{"compound": "Si(CH₃)(OC(CF₃)(CHC(CF₃)(O)))/Cu(111) adsorption system", "method": "rev-vdW-DF2", "total net Bader charge summed over the adsorbate atoms [e]": -0.64, "adsorption-induced work function shift Δφ for a surface area of 1.41 nm² per adsorbate [eV]": 0.08, "top harmonic vibrational frequency of the adsorbed species [cm^-1]": 3079}
{"compound": "ZrSiO₄", "space_group": "I4₁/amd, No. 141", "system": "Er-for-Zr substitution (ErZr)", "method": "DD-RSH-CAM", "remark": "a lower state may be missing; a charge may not be stable; the carriers may be the host's own; this method missed its lab check; 4f levels left out", "donor level (+/0) above Ev [eV]": 1.36, "donor level (+/0) below Ec [eV]": 6.61}
{"compound": "amorphous InGaZnO4 (cooled at 270 K/ps)", "system": "O atom (neighbours In at 2.09 Å (which has 3 O), In at 2.09 Å (6 O), In at 2.12 Å (6 O); 2.88 Å from the defect) at an O vacancy holding one H (charge 0; as H on metal; the missing O was bonded to 1 In, 1 Ga and 2 Zn; nearest metals Ga at 1.9 Å, Zn at 2.4 Å, Zn at 2.5 Å, In at 2.9 Å and Ga at 3.4 Å)", "method": "LAK on r2SCAN geometries", "remark": "not checked against measurements; a learned potential made the glass; this form is never the stable one in HSE06", "¹⁷O isotropic hfcc [MHz]": -50.5, "oxygen-17 principal hyperfine parameter A of smallest magnitude [MHz]": -40.1, "principal value of A(¹⁷O) with the second-largest magnitude [MHz]": -40.6, "¹⁷O HFC tensor principal value of greatest magnitude [MHz]": -70.7}
{"compound": "CoSi₂", "space_group": "Fm-3m, No. 225", "system": "0.2 at.% excess Co", "method": "RPBE + transition-state theory with r2SCAN vibrations", "remark": "the same calculation in r2SCAN missed its lab check on diffusion in compounds; the vibrations may not be converged with the k-points; a lower path may exist", "log10[Df.u. (cm² s⁻¹)] for net mass transport of complete formula units, not tracer diffusion, at 100 °C": -46.3, "log10[Df.u. (cm² s⁻¹)] for net mass transport of complete formula units, not tracer diffusion, at 300 °C": -30.3, "log10[Df.u. (cm² s⁻¹)] for net mass transport of complete formula units, not tracer diffusion, at 400 °C": -25.9}
{"compound": "ZrB₂", "space_group": "P6/mmm, No. 191", "system": "vacancy-mediated W diffusion, on Zr's site, paired with a vacancy of Zr", "method": "PBEsol on r2SCAN geometries", "remark": "the same calculation in r2SCAN missed its lab check; may not be converged with the cell's size", "Q at fixed vacancy concentration [eV]": 6.37}
{"compound": "amorphous HfO2 with 6.7 OH per nm²", "system": "reaction MeSH → SMe* + H* (by S-H scission; MeSH = methanethiol), 1.19 nm² cell", "method": "HSE06-D3(BJ)//r2SCAN+rVV10", "remark": "not checked against measurements; one patch of a glass that a learned potential made; other bonds change too", "E(adsorbed products) − E(separated reactants), with the surface annealed [eV]": -0.85}
{"compound": "gas-phase EI fragmentation pathway InClBr + e⁻ → InCl + Br⁺ + 2e⁻", "method": "ωB97M-V//ωB97X-D3(BJ)", "remark": "not checked against measurements", "thermochemical onset at 0 K [eV]": 13.03}
{"compound": "gas-phase reaction AlH2(OH) → AlH + H2O", "method": "PBE0-D3(BJ)", "magnitude of the imaginary vibrational frequency at the first-order saddle point [cm^-1]": 1525, "d(Al-H) of the breaking bond in the transition state [Å]": 1.721, "d(Al-O) of the breaking bond in the transition state [Å]": 1.858, "transition-state O-H bond length (bond being formed) [Å]": 1.300}
{"compound": "gas-phase dissociative electron attachment e⁻ + V(NMe2)3 → V(NMe2)2⁻ + NMe2", "method": "PBE0-D3(BJ)//ωB97X-D3(BJ)", "remark": "not checked against measurements; a ground state's spin is unsure", "thermochemical onset at 0 K [eV]": 2.59}
{"compound": "gaseous SiOClBr⁻", "system": "doublet, anion of: bromochlorooxosilicon", "method": "ωB97X-D3(BJ)", "zero-point vibrational energy (ZPVE) [eV]": 0.158}
{"compound": "Si(100)-(2×1) with one H on each dimer atom and adsorbed TaF₅", "system": "coverage 0.85 per nm², intact", "method": "r2SCAN+rVV10", "d_min(Ta_ads-H_surf) [Å]": 2.10, "largest-magnitude change in Ta-F bond length on adsorption (signed) [Å]": 0.047}
{"compound": "the gas-phase dissociation NbO → Nb + O", "method": "B2GP-PLYP-D3(BJ)//ωB97X-D3(BJ)", "remark": "not checked against measurements", "BDE at 0 K [eV]": 7.80}
{"compound": "the reaction Mo(C6H6)2(g) + 2 SiH3CH3(g) → MoSi2(s) + 2 C6H6(g) + C2H2(g) + 5 H2(g)", "method": "rev-vdW-DF2", "remark": "this method missed its lab check, putting depositions too far uphill", "electronic reaction energy ΔEr [eV]": 0.71, "ΔrG at 200 °C, pi = 1 bar for every gas [eV]": -2.65, "ΔrG at 300 °C, pi = 1 bar for every gas [eV]": -3.24, "ΔrG at 400 °C, pi = 1 bar for every gas [eV]": -3.84}
{"compound": "gas-phase PtOBr₂ fragmenting into PtBr₂ and atomic oxygen", "method": "CCSD(T)//ωB97X-D3(BJ)", "remark": "not checked against measurements; a ground state's spin is unsure", "BDE at 0 K [eV]": 2.52}
{"compound": "breakup of free Ga(NH₂)₂⁺ into the NH₂⁺ fragment ion and its neutral partner Ga(NH₂)", "method": "ωB97M-V//ωB97X-D3(BJ)", "remark": "not checked against measurements", "ΔE_diss(0 K) [eV]": 6.09}
{"compound": "non-crystalline Ta₂O₅", "system": "reaction Ta-O + H2 → Ta-H + H-O of one molecule with one Ta-O bond, at one 2.02 Å bond picked as typical, with the attacked Ta bonded to 6 O, and the leaving O to 2 Ta at an angle of 167° to the bond, with the molecule beside it, before it reacts", "method": "r2SCAN+rVV10", "remark": "a learned potential made the glass", "QTAIM charge of the attacked Ta center [e]": 2.99, "partial charge (Bader) on the leaving O [e]": -1.13, "Bader charge of the molecule's attacking hydrogen [e]": 0.01, "Bader charge on the transferred H atom [e]": -0.01}